Calculations on Cs3Tm2BiTe6 (C2/m) with r²SCAN+rVV10 yield a formation energy from the elements of -1.33 eV per atom. With DFT-r2SCAN, we obtain for Ca3Ir4Sn4 (I-43m) a CIELAB lightness L* of 70, a CIE a* of -2, a CIE b* of 4 and a CIELAB chroma C* of 4. Calculations on K2Hg3IrO6 (C2/m) with DFT-r2SCAN yield a zz component of the K electric-field-gradient tensor in its principal axis system of -2.51 ×10²¹ V/m², a quadrupole asymmetry parameter for potassium of 0.45, a magnitude of e²qQ/h at the K site of 3.67 MHz and a highest pure quadrupole resonance frequency of potassium of 1.89 MHz. Calculations on Ba2Pt2InSn3 (Cm) with DFT-r2SCAN yield an ε″ (interband, 0.5 eV) of 49, an ε″ (interband, 0.75 eV) of 32, an ε″ (interband, 1 eV) of 19, an ε″ (interband, 1.25 eV) of 16, an ε″ (interband, 1.5 eV) of 13 and an ε″ (interband, 2 eV) of 13. Calculations on Na3Ca2NbO6 (Fddd) with r²SCAN+SOC yield a spin splitting of the valence band of 0.00 meV, a VB spin-splitting coefficient α of 0.00 eV Å, a spin-orbit-induced spin splitting in the conduction band of 0.00 meV and a conduction-band spin-splitting coefficient α of 0.00 eV Å. Calculations on Heusler Co2ZnGe with DFT-r2SCAN yield a d ln M/d ln V of 2.49 and a hydrostatic bulk modulus of 185 GPa. Calculations on Ta6RhIr5 (Immm) with DFT-r2SCAN yield a Bader partial charge averaged over Ta sites of 1.27 e, a Bader partial charge averaged over Rh sites of -0.92 e and a Bader partial charge averaged over Ir sites of -1.34 e. Calculations on PtInGa (P-62m) with DFT-r2SCAN yield a density of states at the Fermi level with spin-orbit coupling of 0.40 per eV per atom. With DFT-r2SCAN, we obtain for MgZnSn2 (P4/mmm) a reflectivity at 450 nm of 80 %, a reflectivity at 550 nm of 81 %, a reflectivity at 633 nm of 83 % and a reflectivity at 650 nm of 83 %. With r²SCAN shifted to the HSE06 gap, we obtain for Y3IrO7 (Cmcm) a refractive index at 589 nm for light polarized along a of 2.58, a n (E ∥ b, λ = 589 nm) of 2.31 and a refractive index at 589 nm for light polarized along c of 2.32. Calculations on Mg4CuGa5 (I4) with DFT-r2SCAN yield an ε″ (interband, 0.5 eV) of 60, an ε″ (interband, 0.75 eV) of 55, an ε″ (interband, 1 eV) of 38, an ε″ (interband, 1.25 eV) of 38, an ε″ (interband, 1.5 eV) of 42 and an ε″ (interband, 2 eV) of 39. Calculations on MnRhTaO6 (P42nm) with r²SCAN+U yield a Bader volume averaged over Mn sites of 6.7 Å³, a Bader volume averaged over Rh sites of 11.5 Å³, a Bader volume averaged over Ta sites of 9.0 Å³ and a Bader volume averaged over O sites of 11.3 Å³. Calculations on CaNiSn (Pnma) with DFT-r2SCAN yield a real permittivity ε′ at 633 nm of 0.66 and an imaginary dielectric function ε_2(633 nm) of 9.8. With DFT-r2SCAN, we obtain for Sr2In3Sn2 (C2/m) an ε″ (interband, 0.5 eV) of 70, an ε″ (interband, 0.75 eV) of 49, an ε″ (interband, 1 eV) of 43, an ε″ (interband, 1.25 eV) of 34, an ε″ (interband, 1.5 eV) of 25 and an ε″ (interband, 2 eV) of 22. Calculations on MgTaPd2 (P4/mmm) with DFT-r2SCAN yield a Bader volume averaged over Mg sites of 5.5 Å³, a Bader volume averaged over Ta sites of 14.6 Å³ and a Bader volume averaged over Pd sites of 21.5 Å³. With r²SCAN+U+rVV10, we obtain for BiFe2Cl8 (C2/m) a net spin moment of 0.00 μB/atom. With r²SCAN+U, we obtain for AgVO(AsO4) (C2/c) a B/G ratio of 2.36, a compressional wave velocity of 5.81 km/s, a transverse sound velocity of 3.02 km/s, a mean acoustic wave velocity of 3.38 km/s, a Debye temperature θ_D of 441 K and a minimal lattice thermal conductivity (k_min) of 1.3 W/mK. Calculations on NiZrSnSe3 (Cmcm) with r²SCAN+rVV10 yield a cell volume per atom of 22.0 Å3/atom. Calculations on Co24Pt5 (I-43m) with r²SCAN+SOC yield a μ₀M_spin of 1.62 T. With DFT-r2SCAN, we obtain for PrCo12B6 (R-3m) a per-atom electron population of the occupied Pr(5d) states of 2.2, a Pr 5d-band center vs. E_F (occupied states) of -2.99 eV, a per-atom electron population of the occupied Co(3d) states of 7.8, a Co 3d-band center vs. E_F (occupied states) of -2.30 eV, a per-atom electron population of the occupied B(2p) states of 2.7 and a B 2p-band center vs. E_F (occupied states) of -4.33 eV. With DFT-r2SCAN, we obtain for Sr2PtRuO6 (C2/m) a bare plasma frequency ω_pl of 1.60 eV, a root-mean-square Fermi velocity of 2.79 ×10⁵ m/s, a λ × ρ_0 of 59.5 ×10⁻¹⁶ Ω m², a lowest plasma frequency ω_p of 0.91 eV, a largest intraband plasma frequency of 1.94 eV and a product of bulk resistivity and mean free path (ρ_0λ) along the optimal axis of 43.9 ×10⁻¹⁶ Ω m². With r²SCAN+U, we obtain for RbLiUCl6 (P-31c) a formation energy from the elements of -2.15 eV per atom. Calculations on MnRhO4 (I41md) with r²SCAN+U yield an average imaginary part of the interband relative permittivity (800–2500 nm) of 11. With DFT-r2SCAN, we obtain for Ba3Pt4Ga4 (Cmcm) a theoretical energy band gap of 0.00 eV. With DFT-r2SCAN, we obtain for Zn3Ga2Se6 (R3) an effective mass of electrons in the (001) plane of 0.20 m₀ and an electron m* (∥ c) of 0.17 m₀. Calculations on Cu4Ga3AlSe8 (P1) with DFT-r2SCAN yield an elastic stiffness constant C11 of 96.8 GPa, an elastic stiffness constant C12 of 57.1 GPa, an elastic stiffness constant C13 of 56.3 GPa, an elastic stiffness constant C22 of 113 GPa, an elastic stiffness constant C23 of 41.7 GPa and an elastic stiffness constant C33 of 113 GPa. Calculations on TiMoGa6 (P4/mmm) with DFT-r2SCAN yield a resistivity × MFP, worst axis of 31.2 ×10⁻¹⁶ Ω m². Calculations on PaPuV2O8 (P1) with DFT-HSE06 yield a theoretical smallest direct gap of 1.24 eV. Calculations on TlMnVCl6 (C2) with r²SCAN+U+rVV10 yield a density of states effective mass for electrons of 2.2 m₀, a conduction-band effective DOS at 300 K of 7.9e+19 cm⁻³, an energy offset of the next same-spin conduction band of 1.41 eV, a spin splitting between the conduction band edges of 1.26 eV, an effective mass of holes of 2.2 m₀ and a hole density-of-states effective mass of 2.2 m₀. Calculations on Sr2PtAl (R3m) with r²SCAN+rVV10 yield a spectral extent of optical hyperbolicity of 0.00 eV and an average imaginary part of the interband relative permittivity (800–2500 nm) of 19. Calculations on FrNaPo (P4/nmm) with r²SCAN+rVV10 yield a conduction-band effective mass of 0.17 m₀. Calculations on V2H (C2/m) with DFT-r2SCAN (remark: elastically unstable) yield an elastic stiffness constant C46 of -29.4 GPa.